crystal; symmetry; functional; heat of formation [eV per atom]
Ir4Tl4AlB; #12; r²SCAN; 0.0
MgPt6Cu; #225; SG4; -0.3
NaVOBr3Cl; #1; r2SCAN+rVV10; -1.6
Cu2ZnGeSe2S2; C2; GGA-PBEsol; -0.4